Computed values

hydroxylated anatase TiO2 (001) facet with 4.7 singly coordinated OH groups per nm², surface Ti atom (bonded to 5 O, and to S of the adsorbate; 1.6 Å below the adsorbate-free surface's top heavy atom) beside intact adsorbed HexSH, surface coverage 0.78 nm⁻²
functional: r²SCAN ΔSCF on r²SCAN+rVV10 geometries
remark: its lab check passed, but had no case like this; the real surface's full reconstruction is left out; its calibration, in a metal, may not carry over; less sure for a transition metal in a compound
EB(Ti 2p3/2) (adsorbate-free surface E_vac = 0, calibrated to one experimental line): 463.32 eV

bare C54-phase TiSi2(001), surface Ti atom (bonded to 6 Si, and to O of the adsorbate; level with the adsorbate-free surface's top heavy atom) beside reacted SOCl2 (split into S (on Si and Ti), O (on Si and Ti) and 2 × Cl (on Ti)), surface coverage 0.64 nm⁻²
functional: PBEsol ΔSCF on r²SCAN+rVV10 geometries
remark: its lab check passed, but had no case like this; the thin slab distorts; the surface is metastable, as it has a lower form; its calibration, in a metal, may not carry over; other products may be lower
Ti 2p3/2 core-level binding energy (CLBE, Fermi-level reference, aligned to one measured peak): 454.14 eV